Calculated properties

r2SCAN predicts that an O atom (bonded to 1 Ga and 3 Zn; 3.97 Å from the defect) at interstitial H (charge +1; as a hydroxyl; nearest metals Zn at 2.4 Å, Zn at 2.5 Å, Zn at 2.5 Å, In at 2.7 Å and Ga at 2.9 Å) in amorphous InGaZnO$_4$ (a-InGaZnO$_4$) (remark: such values missed their lab check; a learned potential made the glass) has a quadrupole coupling C_Q of ¹⁷O of -2.44 MHz and a field-gradient asymmetry η of 0.56.

harmonic transition-state theory on rev-vdW-DF2 gives the decomposition of surface-bound CH$_3$C(CH$_2$)CH$_3$ to surface-bound CH$_3$C(CH)CH$_3$ and hydrogen adatom on W(110) (remark: this method missed its lab check on barriers) a log10 of the forward rate constant in s⁻¹ (200 °C) of 9.9, a log10 of the forward rate constant in s⁻¹ (300 °C) of 10.5, a log10 of the forward rate constant in s⁻¹ (400 °C) of 11.0, a log10 of the backward rate constant in s⁻¹ (300 °C, per site at unit coverages) of 5.3 and a log10 of the reaction probability per collision from the gas (300 °C) of 0.0.

rev-vdW-DF2 gives the reaction IrF* → Ir* + F* on Ir(211) precovered with 5.5 F per nm² (1.09 nm² cell) (remark: the barrier may be too high, as the path starts above the reactants' lowest state) a Ir-F distance in the transition state (breaking bond) of 4.80 Å, a magnitude of the transition state's imaginary frequency (rigid slab) of 60 cm-1, a net Bader charge on the adsorbate in the transition state of -0.53 e and a zero-point correction to the forward barrier of -0.01 eV.

PW6B95-D3(BJ)//ωB97X-D3(BJ) predicts that the bimolecular gas-phase exchange TaF$_5$ + AlH$_3$ → TaHF$_4$ + AlH$_2$F (remark: not checked against measurements) has a reaction enthalpy at 298 K of -17.7 kJ/mol.

rev-vdW-DF2//r2SCAN+rVV10 predicts that the reaction SiH2Cl* → SiHCl* + H* (decomposition of an adsorbed fragment; the group's H moves to a surface Si atom that is two bonds from its site, and its Si atom bonds to a surface Ge atom that is two bonds from its site) at the two atoms of one dimer (Si-SiH2Cl and Si-Cl) on otherwise clean Si$_{0.5}$Ge$_{0.5}$(001)-(2×1) coherently strained to Si (−2.0% strain) (2.36 nm² cell) (remark: not checked against measurements; a state with two lone dangling bonds may have a lower, spin-polarized form; one random arrangement of the alloy) has a reaction energy of 0.03 eV.

PBEsol ΔSCF on r2SCAN+rVV10 geometries predicts that a Zr atom (bonded to 4 Cl, and to 2 O of the surface) of intact adsorbed ZrCl4 on amorphous HfO2 with 6.7 OH per nm² (coverage 0.84 per nm²) (remark: its lab check passed, but had no case like this; one small patch, and a learned potential made the glass; its calibration, in a metal, may not carry over; a bond of the surface opens; less sure for a transition metal in a compound) has a core-level Zr 3d5/2 binding energy (from the vacuum level of the adsorbate-free surface, calibrated to one measured line) of 186.34 eV.

HSE06 on r2SCAN geometries predicts that a Ga atom (bonded to 4 O; 3.57 Å from the defect) at interstitial H (charge +1; as a hydroxyl; nearest metals Ga at 2.3 Å, Ga at 2.4 Å, Zn at 2.4 Å, Ga at 2.7 Å and Ga at 2.8 Å) in gallium zinc oxide (amorphous, 5 Ga per 1 Zn) (remark: such values missed their lab check; a learned potential made the glass; the sign means little, as η is near 1) has a quadrupole coupling C_Q of ⁷¹Ga of -13.5 MHz.

CCSD(T)//ωB97X-D3(BJ) predicts that the gas-phase dissociative ionization e⁻ + AlH2(SH) → AlH2 + SH⁺ + 2 e⁻ (remark: not checked against measurements) has a thermochemical threshold energy at 0 K of 14.47 eV.

optB88-vdW//rev-vdW-DF2 predicts that the reaction MoOBr4* → MoOBr3* + Br* on Mo/N-terminated β-Mo2N(001) (remark: the same calculation in rev-vdW-DF2 missed its lab check) has an activation barrier from the adsorbed reactant of 0.01 eV and an energy of the transition state relative to the gas-phase reactant of -6.46 eV.

HSE06 ΔSCF on r2SCAN geometries predicts that a silver-for-zinc substitution complexed with a vacant oxygen site (Ag$_\text{Zn}$–Va$_\text{O}$) in B4 ZnO (charge -1, atom: Ag with 3 O at 2.36 Å and 3 Zn at 2.55 to 2.56 Å, part of the defect) (remark: such values missed their lab check, which had only other elements) has a core-level Ag 3d binding-energy shift (relative to Ag on Zn's site at charge -1) of 1.14 eV.

RPBE//rev-vdW-DF2 predicts that Ta$_5$N$_6$ [P6$_3$/mcm] (remark: not checked against measurements) has a formation energy of -0.93 eV per atom.

rev-vdW-DF2//r2SCAN+rVV10 gives the reaction [C4H9O3P]H* + Hf(MeCp)2Me(OMe) → [C4H9O3P]Hf(MeCp)2(OMe)* + CH4 (Hf(MeCp)2Me(OMe) = methoxo(methyl)bis(methylcyclopentadienyl)hafnium) at a full inhibitor layer of butylphosphonic acid (bound by BuPO3H2 + OH* → PC4H10O3* + H2O; 3.4 per nm²) on amorphous SiO2 with 4.1 OH per nm² (1.45 nm² cell) (remark: not checked against measurements; a spectator ligand has slipped on or left its metal; one patch of a glass that a learned potential made; the separated products may be too high; the slab has a lower form) a reaction energy (from the separated reactants to the separated products) of -1.05 eV.

DD-PBE0 on r2SCAN geometries gives Al interstitial in a-ZrO$_2$ (charge +3, Fermi level at mid-gap, mean over cells' lowest sites) (remark: not checked against measurements; a learned potential made the glass) a solution energy (against a free Al atom) of -8.21 eV.

PBEsol ΔSCF on r2SCAN+rVV10 geometries predicts that an F atom (bonded to C; one of 2 alike) of intact adsorbed CF3 on clean RuAl(110) (coverage 1.00 per nm²) (remark: not checked against measurements; at best metastable, as a reacted form is lower) has a core-level F 1s binding-energy shift (relative to F bonded to H in gaseous HF, after adding the adsorbate-free surface's work function) of -3.42 eV.

unimolecular rate theory on ωB97M-V//PBE0-D3(BJ) gives gaseous NbCp(CO)4 (10 Pa in 100 Pa of N2) (remark: this method missed its lab check on main-group rates; the fastest channel needs a change of spin, so may be far slower; unsure, as CCSD(T) disagrees; a ground state's spin is unsure) a log10 of an upper bound on the total one-step unimolecular decomposition rate in s⁻¹ (100 °C) of -2.0, a log10 of an upper bound on the total one-step unimolecular decomposition rate in s⁻¹ (200 °C) of 2.6, a log10 of an upper bound on the total one-step unimolecular decomposition rate in s⁻¹ (300 °C) of 5.0, a log10 of an upper bound on the total one-step unimolecular decomposition rate in s⁻¹ (400 °C) of 6.0 and a temperature at which an upper bound on the total one-step unimolecular decomposition rate reaches 0.01 s⁻¹ of 100 °C.

r2SCAN+rVV10//rev-vdW-DF2 predicts that N$_2$* → 2 N* on the Si-terminated (10$\bar{1}$2) surface of NbSi$_2$ (remark: the same calculation in rev-vdW-DF2 missed its lab check) has an activation barrier from the adsorbed reactant of 0.68 eV and an energy of the transition state relative to the gas-phase reactant of 0.23 eV.

r2SCAN-D4/SMD//B3LYP-D4 predicts that the aqueous Si(CH$_3$)(NH$_2$)$_2$-NHSiH$_3$ + HF reaction (Si–N cleavage, SiCN cluster model) (3 further explicit waters, etchant at 1 mol/L, associative path) (remark: this method missed its lab check; the change with temperature is unreliable; probably overstates the barrier, as another protonated group would leave first; ωB97M-V's Si-N barriers are far below those from measured etch rates) has a log10 of the Eyring rate per bond in s⁻¹ (80 °C, 1 mol/L of etchant) of 2.9.

ωB97M-V/SMD//B3LYP-D4 predicts that the first transition state in the aqueous cleavage of the Ge-N bond of Ge(OH)3-NH2 (a cluster model of the oxidised surface of a nitride of Ge) by HCl (3 further explicit waters, etchant at 1 mol/L, its parts already together, associative path; at this point: Ge-Cl forms) has a Ge-N Wiberg bond order (bond to the leaving group) of 0.55, an intrinsic atomic orbital charge on the central Ge of 1.70 e, an intrinsic atomic orbital charge on the leaving N of -0.75 e and a Ge-Cl Wiberg bond order (forming bond) of 0.21.

RPBE on r2SCAN geometries gives Rh interstitial in a-Ti$_{35}$Al$_{15}$N$_{50}$ (relaxed from the largest voids, mean over sites) (remark: not checked against measurements; a learned potential made the glass) a solution energy (against bulk Rh) of 0.88 eV.

r2SCAN gives the Σ21 (4-21)[11-2] symmetric tilt grain boundary in fcc Al (remark: this method missed its lab check) a grain boundary energy of 0.615 J/m² and an excess volume per area of 0.39 Å.

r2SCAN+rVV10 gives polar orthorhombic (Pca21) Hf0.5Zr0.5O2 with Gd on 6.25% of the cation sites and compensating vacancies on 1.56% of the O sites ((111) film at +1% biaxial strain, one quasi-random Hf15Zr15Gd2O63 cell) a mean Bader charge of Gd of 2.20 e, a mean Bader charge of Hf of 2.73 e, a mean Bader charge of Zr of 2.69 e and a mean Bader charge of O of -1.36 e.

r2SCAN+rVV10//rev-vdW-DF2 predicts that the reaction CH2N* → HCN* + H* on Ni-terminated δ-Ni2Si(100) (axes b < a < c) (remark: not checked against measurements) has a reaction energy (each species adsorbed separately) of 0.18 eV.

PBEsol gives B-doped Rh Σ5 (310)[001] symmetric tilt grain boundary (fcc) (one solute atom per 0.91 nm²) (remark: the same calculation in r2SCAN missed its lab check) a segregation energy from an interstitial site in bulk Rh (negative if bound) (most stable site) of -1.28 eV.

PBEsol + Landauer transport predicts that interstitial H atom at the asymmetric Σ75 interface joining (3 $\bar{4}$ 0) and (2 $\bar{1}$1 10) faces of fcc Cu grains, 52.2° misorientation (site ranked 2 of 151 from the most stable by a learned potential, 1.04 solute atoms per nm²) (remark: the same calculation in r2SCAN missed its lab check on pure metals' clean boundaries) has a specific resistance added to the clean boundary's of 0.024 fΩ m², a specific resistance of 0.219 fΩ m², a mean electron reflection probability of 20.4 % and a Landauer conductance per area of 0.9310 ×10¹⁵ S/m².